Computed values

[r²SCAN] Ba3Te2O9 (P63/mmc): dν/dP of the highest-wavenumber mode = 5.8 cm-1/GPa, Grüneisen constant of the highest-frequency vibration = 0.56, smallest Gruneisen parameter of phonon modes at 50 cm-1 and above = 0.06, bulk modulus (K) = 75 GPa
[r²SCAN] tetragonal SrAl4Sb2O12 (I4/m): dν/dP of the highest-wavenumber mode = 6.5 cm-1/GPa, Grüneisen constant of the highest-frequency vibration = 1.20, smallest Gruneisen parameter of phonon modes at 50 cm-1 and above = -0.7, bulk modulus (K) = 156 GPa
[r²SCAN] orthorhombic TaPt3 (Pmmn): dν/dP of the highest-wavenumber mode = 1.5 cm-1/GPa, Grüneisen constant of the highest-frequency vibration = 2.35, smallest Gruneisen parameter of phonon modes at 50 cm-1 and above = 1.9, bulk modulus (K) = 283 GPa
[r²SCAN] monoclinic cesium superoxide (C2/m): dν/dP of the highest-wavenumber mode = 5.7 cm-1/GPa, Grüneisen constant of the highest-frequency vibration = 0.09, smallest Gruneisen parameter of phonon modes at 50 cm-1 and above = 0.09, bulk modulus (K) = 20 GPa
[r²SCAN+U] cubic ZrVF6 (Fm-3m): dν/dP of the highest-wavenumber mode = 9.1 cm-1/GPa, Grüneisen constant of the highest-frequency vibration = 1.18, smallest Gruneisen parameter of phonon modes at 50 cm-1 and above = -0.9, bulk modulus (K) = 82 GPa
[r²SCAN+U] triclinic Ca3CoRhO6 (P-1): dν/dP of the highest-wavenumber mode = 4.7 cm-1/GPa, Grüneisen constant of the highest-frequency vibration = 0.89, smallest Gruneisen parameter of phonon modes at 50 cm-1 and above = 0.23, bulk modulus (K) = 126 GPa
[r²SCAN+rVV10] tetragonal PrCoSi (P4/nmm): dν/dP of the highest-wavenumber mode = 3.4 cm-1/GPa, Grüneisen constant of the highest-frequency vibration = 0.60, smallest Gruneisen parameter of phonon modes at 50 cm-1 and above = 0.3, bulk modulus (K) = 63 GPa
[r²SCAN+rVV10] orthorhombic C2H6KN4O4P (Fdd2): dν/dP of the highest-wavenumber mode = 1.2 cm-1/GPa, Grüneisen constant of the highest-frequency vibration = 0.01, smallest Gruneisen parameter of phonon modes at 50 cm-1 and above = -0.28, bulk modulus (K) = 32 GPa
[r²SCAN] perovskite lanthanum indate: dν/dP of the highest-wavenumber mode = 6.6 cm-1/GPa, Grüneisen constant of the highest-frequency vibration = 1.72, smallest Gruneisen parameter of phonon modes at 50 cm-1 and above = 0.4, bulk modulus (K) = 159 GPa
[r²SCAN] trigonal CsCu3O2 (P-3m1): dν/dP of the highest-wavenumber mode = 8.3 cm-1/GPa, Grüneisen constant of the highest-frequency vibration = 0.26, smallest Gruneisen parameter of phonon modes at 50 cm-1 and above = -0.2, bulk modulus (K) = 20 GPa
[r²SCAN] L12 LaPd3: dν/dP of the highest-wavenumber mode = 3.3 cm-1/GPa, Grüneisen constant of the highest-frequency vibration = 2.60, smallest Gruneisen parameter of phonon modes at 50 cm-1 and above = 2.2, bulk modulus (K) = 119 GPa
[r²SCAN+rVV10] orthorhombic NaSn2Cl5 (Pnnm): dν/dP of the highest-wavenumber mode = 1.3 cm-1/GPa, Grüneisen constant of the highest-frequency vibration = 0.08, smallest Gruneisen parameter of phonon modes at 50 cm-1 and above = -0.38, bulk modulus (K) = 18 GPa
[r²SCAN] monoclinic lanthanum oxyorthosilicate (C2/c): dν/dP of the highest-wavenumber mode = 9.2 cm-1/GPa, Grüneisen constant of the highest-frequency vibration = 0.69, bulk modulus (K) = 71 GPa
[r²SCAN+rVV10] YAlSe3 (Pm): dν/dP of the highest-wavenumber mode = 8.8 cm-1/GPa, Grüneisen constant of the highest-frequency vibration = 0.65, smallest Gruneisen parameter of phonon modes at 50 cm-1 and above = -0.2, bulk modulus (K) = 31 GPa
[r²SCAN] orthorhombic SrNb2F11 (Ibam): dν/dP of the highest-wavenumber mode = 8.0 cm-1/GPa, Grüneisen constant of the highest-frequency vibration = 0.70, smallest Gruneisen parameter of phonon modes at 50 cm-1 and above = -6.8, bulk modulus (K) = 56 GPa
[r²SCAN] cubic Ba3Ta4O12 (Im-3m): dν/dP of the highest-wavenumber mode = 7.9 cm-1/GPa, Grüneisen constant of the highest-frequency vibration = 2.19, smallest Gruneisen parameter of phonon modes at 50 cm-1 and above = -1.19, bulk modulus (K) = 203 GPa